When an Al atom (bonded to 4 O at 1.71 to 1.86 Å; 4.5 Å from the defect's centre; 3.2 Å into the amorphous Al2O3 from the interface) at a Si dangling bond (backed by two Si and one O) (charge 0; spin moment 1 μB; 0.6 Å into the Si from the interface) in a stack of (001)Si/Al2O3 structure is calculated with PBEsol ΔSCF on HSE06 geometries (remark: atoms' shifts narrowly missed their lab check; one small model of the interface; the frozen core made Al's shifts 12% off in test molecules), the initial-state component of the Al 2p CLS vs. the same atom in the defect-free cell is 0.00 eV and the final-state component of the Al 2p CLS vs. the same atom in the defect-free cell is -0.05 eV.